Calculated properties

With r2SCAN+rVV10, we obtain for the reaction Al(iBu)3 → Al(iBu)2* + iBu* (Al(iBu)3 = triisobutylaluminium) at a full inhibitor layer of butanethiol (bound by BuSH → C4H9S* + ½ H2; 6.1 per nm²), less one molecule per cell, on clean tungsten (110) surface (1.48 nm² cell) (remark: not checked against measurements; from a constrained structure, not a true saddle; the inhibitors move aside, over an unknown barrier; the reference layer relaxed to a lower form) a transition-state energy (relative to the separated reactants) of 5.49 eV, an activation barrier (from the adsorbed state) of 6.22 eV and a shift of the transition-state energy by the inhibitor (inhibited less uninhibited surface, each at its best site) of 8.52 eV.

With rev-vdW-DF2//r2SCAN+rVV10, we obtain for tricarbonyl(trimethylenemethane)ruthenium adsorbed on SiO2(101) (α-cristobalite, 4.9 single SiOH/nm²) (1.63 nm² cell) (remark: not checked against measurements) a molecular adsorption energy (negative if bound) of -0.50 eV.

With transition-state theory on r2SCAN+rVV10, we obtain for the reaction HfCp(NMe2)3 → Hf(C5H5)(NMe2)2* + NMe2* (HfCp(NMe2)3 = (cyclopentadienyl)tris(dimethylamido)hafnium) at a full inhibitor layer of octylphosphonic acid (bound by OctPO3H2 → PC8H18O3* + ½ H2; 5.7 per nm²), less one molecule per cell, on clean ruthenium (0001) surface (1.57 nm² cell, gas at 10 Pa) (remark: not checked against measurements; a surface atom is drawn up, over an unknown barrier; from a constrained structure, not a true saddle; the final products' energy is unknown; the reference layer relaxed to a lower form; with estimated vibrations) a log10 of the net rate per site in s⁻¹, ignoring competing reactions (150 °C) of -94.8, a log10 of the net rate per site in s⁻¹, ignoring competing reactions (250 °C) of -78.0 and a log10 of the net rate per site in s⁻¹, ignoring competing reactions (350 °C) of -66.6.

Calculations on the reaction MoCl5 → MoCl4* + Cl* on F-terminated amorphous HfO2 (6.7 F nm⁻²) (1.19 nm² cell, gas at 10 Pa) with transition-state theory on optB88-vdW//r2SCAN+rVV10 (remark: r2SCAN+rVV10 missed its lab check on sticking probabilities; a lower path may exist; one patch of a glass that a learned potential made; the product can fall back, so it assumes a further step that takes 1 s; the slab has a lower form) yield a log10 of the net rate per site in s⁻¹, ignoring competing reactions (150 °C) of 4.1, a log10 of the net rate per site in s⁻¹, ignoring competing reactions (250 °C) of 3.8, a log10 of the net rate per site in s⁻¹, ignoring competing reactions (350 °C) of 2.0 and a log10 of the net rate per site in s⁻¹, ignoring competing reactions (450 °C) of -0.1.

Calculations on MoCl5 adsorbed on a full inhibitor layer of benzaldehyde (bound by benzaldehyde → benzaldehyde*; 2.2 per nm²), less one molecule per cell, on bare TiN(100) (1.78 nm² cell) with r2SCAN+rVV10 (remark: not checked against measurements; the inhibitors move aside, over an unknown barrier) yield a molecular adsorption energy (negative if bound) of -5.69 eV.

With transition-state theory on r2SCAN+rVV10, we obtain for the reaction Ru(EtCp)2 → C14H17Ru* + H* (by C-H scission; Ru(EtCp)2 = bis(ethylcyclopentadienyl)ruthenium) at a full inhibitor layer of butanoic acid (bound by nPrCOOH → C4H7O2* + ½ H2; 6.1 per nm²) on clean copper (111) surface (1.48 nm² cell, gas at 10 Pa) (remark: not checked against measurements; a surface atom is drawn up, over an unknown barrier; from a constrained structure, not a true saddle; the final products' energy is unknown; with estimated vibrations) a log10 of the net rate per site in s⁻¹, ignoring competing reactions (150 °C) of -44.6, a log10 of the net rate per site in s⁻¹, ignoring competing reactions (250 °C) of -36.2 and a log10 of the net rate per site in s⁻¹, ignoring competing reactions (350 °C) of -30.5.